ordered Rb₀.₂₅K₀.₇₅Cu₃Se₂ [R3̄m] by r²SCAN => shear modulus 9 GPa, Young's modulus 23 GPa
KNa₂LaPd₆B₂ [P6/mmm] by r²SCAN => shear modulus 21 GPa, Young's modulus 57 GPa
Ca₂BiTaO₆ [R3] by r²SCAN => shear modulus 51 GPa, Young's modulus 134 GPa
CsHf₈N₁₀ [P2₁/m] by r2SCAN+rVV10 => shear modulus 44 GPa, Young's modulus 117 GPa
Ta₄₈ReSi₁₅ [P1] by r²SCAN => shear modulus 91 GPa, Young's modulus 241 GPa
Y₃AuO₆ [P1̄] by r²SCAN => shear modulus 69 GPa, Young's modulus 181 GPa
NbZnAlGe [I-4m2] by GGA-PBEsol => shear modulus 86 GPa, Young's modulus 214 GPa
ordered Mg₀.₂Zn₀.₈Co₂Si [P4/m] by r²SCAN => shear modulus 106 GPa, Young's modulus 266 GPa
SrCa4O5 [C2/m] by r²SCAN => shear modulus 75 GPa, Young's modulus 184 GPa
Ba₂Zr₂Al₇Te [P3̄m1] by r²SCAN => shear modulus 34 GPa, Young's modulus 83 GPa
Rb2VSe3 [C2/m] by r2SCAN+rVV10 => shear modulus 7 GPa, Young's modulus 19 GPa
Zr3Nb2MnGe3 [Pmmn] by r²SCAN => shear modulus 74 GPa, Young's modulus 187 GPa
MoBe12 [I4/mmm] by r²SCAN => shear modulus 164 GPa, Young's modulus 357 GPa; vs lab value: MoBe12 (phase not stated): Young's modulus 82.7 GPa (1644 K)
Sm₂MgSiO₆ [P2₁/c] by r²SCAN => shear modulus 110 GPa, Young's modulus 273 GPa
BaMgSi [P4/nmm] by r²SCAN => shear modulus 26 GPa, Young's modulus 62 GPa
HfTi₂N₃ [Cmmm] by r²SCAN => shear modulus 182 GPa, Young's modulus 449 GPa
CsHf₄N₅ [R3̄m] by r²SCAN => shear modulus 96 GPa, Young's modulus 242 GPa
La₂PbBi [Cmcm] by r2SCAN+rVV10 => shear modulus 27 GPa, Young's modulus 69 GPa
NbTcO4 [Pbcn] by r²SCAN => shear modulus 115 GPa, Young's modulus 300 GPa
FeGaN₂ [I4̄2d] by r²SCAN => shear modulus 80 GPa, Young's modulus 210 GPa
BiSb3O6 [Pnma] by r²SCAN => shear modulus 15 GPa, Young's modulus 37 GPa
DyTaO₄ [C2/c] by r²SCAN => shear modulus 79 GPa, Young's modulus 205 GPa; vs lab value: DyTaO4 (phase not stated): Young's modulus 135.45 GPa
Cs₂Rb₂Ge₄Ta₂O₁₅ [C2] by GGA-PBEsol => shear modulus 24 GPa, Young's modulus 61 GPa
CsSnP [P63mc] by r²SCAN => shear modulus 18 GPa, Young's modulus 46 GPa
Y₁₂Ta₂WTcO₂₈ [P2] by r²SCAN => shear modulus 86 GPa, Young's modulus 216 GPa
Li₂Si₂O₅ [Pbcm] by r²SCAN => shear modulus 42 GPa, Young's modulus 106 GPa; vs lab value: Li2Si2O5 (amorphous): shear modulus 30 GPa, Young's modulus 81.1 GPa
HgZn₁₇PdTe₁₈ [Pmn2₁] by r²SCAN => shear modulus 24 GPa, Young's modulus 61 GPa
ordered Mg₀.₅Cd₀.₂₅Zn₀.₂₅Te [P4̄2m] by r2SCAN+rVV10 => shear modulus 15 GPa, Young's modulus 41 GPa
ordered In₀.₂₅Ga₀.₅Al₀.₂₅As [I4̄2m] by r2SCAN+rVV10 => shear modulus 41 GPa, Young's modulus 103 GPa
Ca₂Mn₂N₃ [C2/m] by r²SCAN => shear modulus 64 GPa, Young's modulus 160 GPa
BaThW₄Si₄C₂ [P4/mmm] by GGA-PBEsol => shear modulus 114 GPa, Young's modulus 280 GPa
ZrAgH [P4/nmm] by r²SCAN => shear modulus 31 GPa, Young's modulus 87 GPa